Computed values

crystal; symmetry; functional; remark; result
PuSbO6H2; P-1, #2; DFT-r2SCAN; -; "abs(m_spin) on Pu (SOC) 2.58 Bohr magnetons; total spin magnetic moment with spin-orbit coupling 2.86 μB per formula unit"
lithium rhodium fluoride (LiRhF6); R-3, #148; DFT-r2SCAN; -; "pressure derivative of the band gap 1.3 meV/GPa; theoretical hydrostatic deformation potential of the gap (dE_g/dlnV) -0.03 eV; theoretical volume deformation potential of the minimum direct band gap -0.03 eV; d ln μ/d ln V of the magnetic moment μ 0.07; inverse volume compressibility 20.6 GPa"
intermetallic Cu3Ag4; I4/mmm, #139; DFT-r2SCAN; -; ΔHf 0.05 eV per atom
YbPSe4; P-1, #2; r2SCAN+rVV10; -; "P-site Vzz -0.80 ×10²¹ V/m²; EFG asymmetry parameter η at the P site 0.71"
barium copper zinc fluoride (Ba2Cu3ZnF14); C2/c, #15; DFT-r2SCAN; -; ΔHf -2.64 eV per atom
manganese rhodium vanadium selenide (MnRhVSe4); P1, #1; DFT-r2SCAN; -; "per-atom electron population of the occupied Se(4p) states 4.6; mean energy of the filled selenium 4p states measured from the valence band edge -3.53 eV"
strontium lead tin bromide (SrPb2SnBr8); P2/m, #10; r2SCAN+rVV10; -; energy offset between the first and second valence bands 0.95 eV
BiHf4SbP2; P-6m2, #187; DFT-r2SCAN; metallic, and in good metals electrons carry most of the heat; "bulk-to-shear modulus ratio 1.72; vl 4.49 km s⁻¹; shear-wave speed cs 2.57 km s⁻¹; mean sound speed 2.85 km s⁻¹; θD 308 K; κ_min 0.71 W m-1 K-1"